Computed values

Within EV93, BeHgZn2S4 (space group I-42m, tetragonal) is found to have a relative permittivity ε$_r$ (electronic contribution, averaged over directions) of 5.936, a mean long-wavelength refractive index of 2.437 and a linear birefringence (e-ray index minus o-ray index) of -0.096. calcium metagermanate perovskite (space group Pnma, #62) ((100) biaxial strain, ε = -1.5%) was studied in r2SCAN+D3(BJ) (remark: without LO-TO splitting), where its top zone-centre optical mode equals 829 1/cm.